SCAN+rVV10 run on ZrV3S5Te3 [P3m1] finished: electronic DOS in a window of about ±0.4 eV centered on the Fermi energy = 0.394 states/eV per atom, degree of spin polarisation around E_F = 25.23 %, max. atomic spin moment m_s = 1.253 μB
r²SCAN run on YBa2Ag3O6 [P4/mmm] (remark: doubtful) finished: electronic DOS in a window of about ±0.4 eV centered on the Fermi energy = 0.110 states/eV per atom
r2SCAN+SOC run on LuPdAl [Pnma], -1.5% strain applied along the [001] axis finished: electronic DOS in a window of about ±0.4 eV centered on the Fermi energy = 0.430 states/eV per atom
GGA-PBEsol run on ScAl5As5Se [P1] finished: electronic DOS in a window of about ±0.4 eV centered on the Fermi energy = 0.205 states/eV per atom
r²SCAN run on FePbGe [Pbcm] finished: electronic DOS in a window of about ±0.4 eV centered on the Fermi energy = 0.641 states/eV per atom, degree of spin polarisation around E_F = -32.04 %, max. atomic spin moment m_s = 2.701 μB
HSE06 run on Sc4ZrS [C2/c], at 2 GPa finished: electronic DOS in a window of about ±0.4 eV centered on the Fermi energy = 0.654 states/eV per atom
LDA (VWN) run on AgCu2GaS4 [Pmn21], -3% uniaxial strain along [001] finished: electronic DOS in a window of about ±0.4 eV centered on the Fermi energy = 0.678 states/eV per atom
r²SCAN run on Sn4Zn2S3Se3 [C2/m], 1.5 GPa finished: electronic DOS in a window of about ±0.4 eV centered on the Fermi energy = 0.097 states/eV per atom
MS1 run on BaAg2SnSe4 [I-42m] finished: electronic DOS in a window of about ±0.4 eV centered on the Fermi energy = 0.034 states/eV per atom
r²SCAN run on Ca2CrO4 [I4/mmm], opposite spins on successive (110) layers finished: electronic DOS in a window of about ±0.4 eV centered on the Fermi energy = 0.481 states/eV per atom, max. atomic spin moment m_s = 1.847 μB
r2SCAN+D3(BJ) run on TiSn2NbSe8 [P3m1], -3% biaxial strain in the (0001) plane, other dimensions held finished: electronic DOS in a window of about ±0.4 eV centered on the Fermi energy = 0.260 states/eV per atom, E_strain = 22.02 meV per atom, mean biaxial stress (tension positive) = -5.195 GPa
GGA-PBEsol run on Hf3Ti3Ni4Zn2 [I4/mmm], I4/mmm ordering, 78% unlike pairs finished: electronic DOS in a window of about ±0.4 eV centered on the Fermi energy = 1.127 states/eV per atom, total energy with respect to the I4/mmm configuration with 100% unlike-atom pairs = 0.887 meV per atom